| Crystal | Space group | System | Functional | Result | lab value |
|---|---|---|---|---|---|
| Sr4Co3ReO12 | P4/mmm, No. 123 | - | PBE+U | largest on-site spin moment 2.970 μB | - |
| SrSb2Fe2O7 | R32 | - | DFT (r2SCAN) | largest on-site spin moment 3.930 μB | - |
| KFeCl3 | Pnma, No. 62 | -0.75% equibiaxial strain in (010) | DFT (PBEsol) | largest on-site spin moment 3.407 μB; elastic strain energy 0.676 meV per atom; average in-plane stress (tensile positive) -0.392 GPa | unstrained KFeCl3 (Pnma): ordered moment = 4.1 μB (for Fe, 4.2 K, neutron diffraction) |
| manganese bromide | C2/m, No. 12 | at 0.5 GPa | vdW-DF-C09 | largest on-site spin moment 4.413 μB | MnBr2 (CdI2 type, P-3m1) at ambient pressure: ordered moment = 5 μB (for Mn) |